Computed values

* NaFeF$_{3}$ (Cmcm), (110) surface, slab thickness = 12.1 Å: DFT (PBE) mean distance to the nearest neighbour 2.073 Å, distance between the film's outermost nuclei 11.12 Å, shortest distance between two atoms 1.901 Å
* alpha-Sr$_{2}$VO$_{4}$: revPBE density of states within about 0.2 eV of the Fermi level 0.349 states/eV per atom, spin polarisation near the Fermi level 86.13 %, largest spin moment on one atom 0.838 μB
* Sn$_{2}$CGe (R3m), (11$\bar{2}$0) surface, slab thickness = 5.9 Å: DFT (PBEsol) surface energy 0.4 J/m²
* AlN, neutral N vacancy (VN) in a sheet, in the aluminum-rich limit, using a cell of 32 atoms: DFT (r2SCAN) (remark: doubtful: it includes the strain energy of another functional's geometry) formation energy 3.3 eV
* Sc$_{2}$GaAlO$_{6}$ (Cm), neutral O vacancy (VO) (next to 2 Al and 1 Sc), 30-atom cell, chemical potentials of the pure elements: DFT (LDA) (remark: doubtful: it includes the strain energy of another functional's geometry) formation energy 6.2 eV
* MoReS4 (Pmmn), sheet, 4 layers: PBE+D3(BJ) density of states within about 0.2 eV of the Fermi level 0.459 states/eV per atom
* CoPd$_{2}$Ni (Pmm2): WC magnetic moment 0.8 μB per atom
* rhombohedral Al$_{4}$C$_{3}$ (R$\bar{3}$m), (11$\bar{2}$0) surface, slab thickness = 6.7 Å: BLYP (remark: doubtful: it includes the strain energy of another functional's geometry) surface energy 1.6 J/m²